Computed values

Compound; Space group; Functional; Conduction-electron plasma energy [eV]
Th2Te5; I4/mmm; r²SCAN+rVV10, from the optical spectrum; 4.38